Simulation summary

amorphous InGaZnO4 quenched at 270 K/ps, O atom (bonded to 1 In, 1 Ga and 2 Zn; 2.49 Å from the defect) at an O vacancy holding one H (charge +1; as H on metal; the missing O was bonded to 2 In and 2 Ga; nearest metals Ga at 1.8 Å, In at 2.1 Å, Ga at 2.3 Å, In at 2.5 Å and In at 3.6 Å) by LAK on r2SCAN geometries (remark: such values missed their lab check; a learned potential made the glass) -> NQCC C_Q for ¹⁷O 4.31 MHz